[r²SCAN] α-quartz silica, P_Si-B_Si associate, net magnetization 1 μB (q = +1), 0 μB (q = 0), metastable geometry for q = 0 (remark: from an extrapolated curve; such values missed their lab check): relaxation energy (charge +1, from the geometry of charge 0) = 0.73 eV, Huang Rhys factor (charge +1, from the geometry of charge 0) = 14